Formula & System & Functional & Remark & Result \\
\hline
O vacancy in a sandwich of monoclinic HfO2(001) between Ti3AlC(001) electrodes & 2.0 Å from the terminating plane of the electrode at interface 1, local bonding 2 Hf + 1 Ti, density per area 7.5×10¹³ cm⁻² & hybrid DFT (HSE06) & one site in one model; includes a false magnetism of the electrode; far spins add noise; not checked against measurements & defect formation energy at the electrode Fermi level, referenced to O2 molecules 5.12 eV; O scavenging energy, site to electrode interstitial (negative if favorable) 1.13 eV; energy cost of moving oxygen from this site into an existing carbon vacancy in the electrode (negative when favourable) -0.15 eV; energy change on moving this site's O atom to the closer interface (negative if energetically favorable) -0.24 eV \\
O vacancy in TiN(111)/m-HfO2(001)/TiN(111) & 0.9 Å from the terminating plane of the electrode at interface 2, local bonding 1 Hf + 3 Ti, density per area 6.3×10¹³ cm⁻² & DFT (PBEsol) & one site in one model; not checked against measurements & defect formation energy at the electrode Fermi level, referenced to O2 molecules 5.08 eV; E_scav of this O onto an interior N site of the electrode, that N pushed towards or into the interface (negative = favourable) 4.91 eV; energy cost of moving oxygen from this site into an existing nitrogen vacancy in the electrode (negative when favourable) 0.52 eV; energy change on moving this site's O atom to the closer interface (negative if energetically favorable) -0.39 eV \\
N vacancy in a stack of monoclinic ZrO2(010) between TiN(001) electrodes with 5.5 more O per nm² & 6-fold Ti-coordinated site in the electrode, 4.3 Å from interface 1, 9.2×10¹³ cm⁻² & DFT (r2SCAN) & one site in one model; not checked against measurements & defect formation energy at the electrode Fermi level, referenced to N2 molecules 3.20 eV \\
interstitial O in a stack of amorphous Al2O3 between TaN(001) electrodes & 2.9 Å inside the electrode from interface 1, 8.0×10¹³ per cm² & LAK & one site in one model; the defect moves or rebonds away from this site; includes a wider rearrangement of the stack; not checked against measurements & defect formation energy at the electrode Fermi level, referenced to O2 molecules -2.75 eV \\
Al on W's site in a stack of monoclinic HfO2(010) between W(110) electrodes & in the electrode's outer plane at interface 1, at a site bonded to 2 O + 8 W, 9.4×10¹³ per cm² & DFT (r2SCAN) & one site in one model; includes another atom's leaving its site; includes a wider rearrangement of the stack; not checked against measurements & formation energy at the electrode's Fermi level (against fcc Al and bcc W) -1.21 eV \\
an O vacancy in a stack of amorphous Al2O3 between TiN(001) electrodes & 7.1 Å from the electrode's outer plane at interface 1, in the amorphous Al2O3, at a site bonded to 3 Al, 8.6×10¹³ per cm² & DFT (r2SCAN) & one site in one model; includes a wider rearrangement of the stack; not checked against measurements & defect formation energy at the electrode Fermi level, referenced to O2 molecules 5.22 eV; E_scav of this O onto an interior N site of the electrode, that N pushed towards or into the interface (negative = favourable) 5.92 eV; energy cost of moving oxygen from this site into an existing nitrogen vacancy in the electrode (negative when favourable) 0.62 eV; energy change on moving this site's O atom to the closer interface (negative if energetically favorable) 0.02 eV \\
N substituting for O in an orthorhombic Hf0.5Zr0.5O2 stack between TiN(111) electrodes with 5.6 nm⁻² excess O & 1.5 Å from the terminating plane of the electrode at interface 1, local bonding 2 Hf + 3 Ti, density per area 6.3×10¹³ cm⁻² & DFT (r2SCAN) & one site in one model; not checked against measurements & formation energy with E_F at the electrode Fermi level, relative to N2 and O2 molecules 1.62 eV \\
Al substituting for Si in a stack of amorphous SiO2 sandwiched between Mo(110) electrodes, with 1.8 nm⁻² of excess O & in a-SiO2, 3.2 Å from the outermost atomic plane of the electrode at interface 1, coordinated by 4 O, 8.9×10¹³ cm⁻² & LAK & one site in one model; includes a wider rearrangement of the stack; not checked against measurements & formation energy at the electrode's Fermi level (against fcc Al and Si) -1.48 eV \\
O vacancy in a sandwich of monoclinic HfO2(001) between TaN(001) electrodes & 1.9 Å from the terminating plane of the electrode at interface 2, local bonding 2 Hf + 1 Ta, density per area 7.5×10¹³ cm⁻² & LAK & one site in one model; includes another atom's leaving its site; not checked against measurements & defect formation energy at the electrode Fermi level, referenced to O2 molecules 3.96 eV; O scavenging energy, site to electrode interstitial (negative if favorable) 1.83 eV; energy cost of moving oxygen from this site into an existing nitrogen vacancy in the electrode (negative when favourable) 1.77 eV; energy change on moving this site's O atom to the closer interface (negative if energetically favorable) -1.86 eV \\
interstitial F in the stack W(110)/amorphous SiO2/W(110), with 1.8 additional O/nm² & interface #1, 1.6 Å from the electrode's outermost atomic layer, 8.8×10¹³/cm² & DFT (PBEsol) & one site in one model; not checked against measurements & defect formation energy at the electrode Fermi level, referenced to F2 molecules -3.79 eV \\
an O vacancy in a stack of orthorhombic Hf0.5Zr0.5O2 between W(001) electrodes & 6.5 Å from the electrode's outer plane at interface 2, in the orthorhombic Hf0.5Zr0.5O2, at a site bonded to 2 Hf + 1 Zr, 7.5×10¹³ per cm² & hybrid DFT (HSE06) & one site in one model; includes a wider rearrangement of the stack; not checked against measurements & defect formation energy at the electrode Fermi level, referenced to O2 molecules 5.69 eV; O scavenging energy, site to electrode interstitial (negative if favorable) 5.74 eV; energy change on moving this site's O atom to the closer interface (negative if energetically favorable) 0.95 eV \\
Al on Pt's site in a stack of monoclinic HfO2(010) between Pt(111) electrodes & outermost electrode layer at interface 1, site coordinated by 1 O + 9 Pt, 9.4×10¹³ cm⁻² & DFT (PBEsol) & one site in one model; not checked against measurements & formation energy at the electrode's Fermi level (against fcc Al and fcc Pt) -3.13 eV \\
Y_Hf defect in a Mo(110)/monoclinic HfO2(010)/Mo(110) capacitor (O excess of 5.6 nm⁻²) & 3.0 angstrom from the electrode's outer atomic plane at interface no. 1, inside monoclinic HfO2, bonding partners 7 O, 9.4×10¹³ per square centimetre & hybrid DFT (HSE06) & one site in one model; includes another atom's leaving its site; a hybrid's energy for a metal is a doubtful reference; not checked against measurements & formation energy at the electrode's Fermi level (against hcp Y and hcp Hf) -0.18 eV \\
F on O's site in a stack of amorphous SiO2 between Ru(0001) electrodes with 1.1 more O per nm² & 10.4 Å from the electrode's outer plane at interface 1, in the amorphous SiO2, at a site bonded to 2 Si, 10.5×10¹³ per cm² & DFT (r2SCAN) & one site in one model; the defect moves or rebonds away from this site; a lone defect's would differ; not checked against measurements & formation energy with E_F at the electrode Fermi level, relative to F2 and O2 molecules 2.22 eV \\
substitutional C_O in the a-Al2O3-based stack between W(110) electrodes, O excess 6.2 nm⁻² & 1.2 Å from the terminating plane of the electrode at interface 1, local bonding 1 Al + 3 W, density per area 8.8×10¹³ cm⁻² & DFT (r2SCAN) & one site in one model; not checked against measurements & formation energy at the electrode Fermi level, referenced to graphite and molecular O2 4.35 eV \\
Cl on O's site in a stack of amorphous HfO2 between Ru(0001) electrodes & 1.9 Å from the electrode's outer plane at interface 1, at a site bonded to 3 Hf + 1 Ru, 10.5×10¹³ per cm² & LAK & one site in one model; includes another atom's leaving its site; includes a wider rearrangement of the stack; far spins add noise; not checked against measurements & formation energy with E_F at the electrode Fermi level, relative to Cl2 and O2 molecules 3.18 eV \\
oxygen vacancy in an O-rich Mo(110)/a-Al2O3/Mo(110) stack (6.2 additional O per nm²) & 1.2 Å from the terminating plane of the electrode at interface 1, local bonding 1 Al + 3 Mo, density per area 8.9×10¹³ cm⁻² & hybrid DFT (HSE06) & one site in one model; not checked against measurements & defect formation energy at the electrode Fermi level, referenced to O2 molecules 3.67 eV; O scavenging energy, site to electrode interstitial (negative if favorable) 2.98 eV; energy change on moving this site's O atom to the closer interface (negative if energetically favorable) -0.81 eV \\
an O vacancy in a stack of amorphous SiO2 between TiN(001) electrodes with 1.7 more O per nm² & 3.9 Å from the electrode's outer plane at interface 1, in the amorphous SiO2, at a site bonded to 2 Si, 8.6×10¹³ per cm² & DFT (r2SCAN) & one site in one model; not checked against measurements & defect formation energy at the electrode Fermi level, referenced to O2 molecules 5.65 eV; E_scav of this O onto an interior N site of the electrode, that N pushed towards or into the interface (negative = favourable) 3.77 eV; energy cost of moving oxygen from this site into an existing nitrogen vacancy in the electrode (negative when favourable) 0.95 eV; energy change on moving this site's O atom to the closer interface (negative if energetically favorable) 1.70 eV \\